{"compound": "Si0.58Al0.24B0.18O1.79 glass", "method": "r2SCAN with HSE06's shift", "remark": "a learned potential made the glass", "calculated Tauc gap [eV]": 7.14, "refractive index at 633 nm": 1.492}